At the r²SCAN+D3(BJ) level, a nanosheet of silicon phosphide (R3m, rhombohedral) (1-layer-thick film) shows a CBM depth below vacuum of 4.5 eV. According to HSE06, the (100) surface of In2PAs (Pca21) (7.3 Å film) has a CBM depth below vacuum of 3.7 eV. At the r2SCAN level, a (110)-oriented CaZn2Sb2 surface (Amm2, orthorhombic) (12.2 Å slab) (remark: doubtful: the cells may differ in a second way, such as a distortion that only some of them made, so their differences needn't come from the stated change) shows a CBM depth below vacuum of 3.7 eV. According to PBEsol, a thin (110)-oriented layer of La3CuO6 (~10 Å thick, indexed on the ordered crystal's axes, outermost O replaced by S) has a CBM depth below vacuum of 5.2 eV. At the r2SCAN level, a (11-20)-oriented SrCuP surface (P-6m2, hexagonal) (10.1 Å slab) shows a CBM depth below vacuum of 2.8 eV. According to r²SCAN+D3(BJ), a nanosheet of Po2Bi2S (R-3m, rhombohedral) (1-layer-thick film) has a CBM depth below vacuum of 4.2 eV. According to r²SCAN+D3(BJ), a (001)-oriented orthorhombic yttrium indium oxide surface (8.2 Å slab) has a CBM depth below vacuum of 3.6 eV. At the r2SCAN level, a (100)-oriented Cd3Zn2SeTe4 surface (I-4m2, tetragonal) (8.8 Å slab) shows a CBM depth below vacuum of 3.8 eV. According to HSEsol, a nanosheet of ordered Hf0.75Ti0.25Se2 (R-3m, rhombohedral) (2L) has a CBM depth below vacuum of 5.2 eV. According to LDA, a nanosheet of Li2PdBr6 (P-31m, trigonal) (4L) has a CBM depth below vacuum of 5.9 eV. At the MS-B86bl level, the (100) surface of SrS3 (Aea2) (6.7 Å film) shows a CBM depth below vacuum of 3.0 eV. At the WC level, a (101)-oriented Zn2GeTe4 surface (I-42m, tetragonal) (21.3 Å slab) shows a CBM depth below vacuum of 4.2 eV. According to PBEsol, a (001)-oriented wolframite indium tantalate surface (P2/c, monoclinic) (5.2 Å slab) has a CBM depth below vacuum of 4.1 eV. At the HSE06 level, a (100)-oriented Pb4SnSSe4 surface (C2/m, monoclinic) (12.3 Å slab) shows a CBM depth below vacuum of 3.7 eV. According to r²SCAN+D3(BJ)-ATM, the (11-20) surface of CsRhSe2 (P-3m1) (9.7 Å film) has a CBM depth below vacuum of 2.6 eV. At the optPBE-vdW level, a nanosheet of GaBNP shows a CBM depth below vacuum of 4.0 eV.